DFT results

formula; space group; case; theory; result
La2PtAg; P2_1/m, No. 11; -; r²SCAN; "EFG Vzz (Pt) 15.3 ×10²¹ V/m²; ηQ(Pt) 0.55"
NbNi5Pt6; Cmmm, No. 65; -; r²SCAN+SOC; "orbital moment of Nb for a-axis magnetisation -0.015 μ_B; m_orb(Nb) for M ∥ c -0.017 μ_B"
Mg2Ir3Ge; R-3m, No. 166; -; r²SCAN; bulk elastic modulus 184 GPa
BaSrTiSe4; P2_1/m, No. 11; -; r²SCAN+SOC; intrinsic electron or hole concentration at 900 K 1.3e+15 per cm³
Fe5Ni4Cu; P-1; -; r²SCAN+SOC; "orbital moment μL of Cu for spins parallel to [0.20 1 0.21] 0.006 μ_B; orbital moment μL of Cu for spins parallel to [0.54 −0.74 1] 0.008 μ_B"
TiIr2Cu; P4/mmm, No. 123; -; r²SCAN; "absolute value of the nuclear quadrupole coupling constant of iridium 297 MHz; highest NQR transition frequency for Ir 154 MHz"
Zn3(AsO4)2; P21/c; holes; HSE06+SOC; max. power factor/τ (T = 900 K) 15 ×10¹⁰ W/(m K² s)
Y3Mg2Ir2PtZn; Amm2, No. 38; -; r²SCAN; "absolute value of the nuclear quadrupole coupling constant of iridium 353 MHz; highest NQR transition frequency for Ir 183 MHz; EFG Vzz (Pt) -12.5 ×10²¹ V/m²; ηQ(Pt) 0.20"
SrWON2; P1, No. 1; missing Sr atom (VSr), site 1a at 0.49 0.53 0.48, in equilibrium with the phases into which the crystal would decompose; r²SCAN with HSE06 band edges; defect formation energy ΔHD,q (q = +4, EF = EV) 1.27 eV
Ba9Al4; I4/m, No. 87; -; r²SCAN; "EFG Vzz (Al) -0.75 ×10²¹ V/m²; ηQ(Al) 0.74; absolute value of the nuclear quadrupole coupling constant of aluminum 2.65 MHz; highest NQR transition frequency for Al 0.731 MHz"
CaIrSb; Pnma, No. 62; Ir-193 Moessbauer spectrometry; r²SCAN; "quadrupolar splitting for Ir 2.89 mm/s; EFG Vzz (Ir) 18.7 ×10²¹ V/m²; ηQ(Ir) 0.18"
Na2BiF6; P4_2/mnm, No. 136; -; r²SCAN; average electron effective mass 6.40 m_e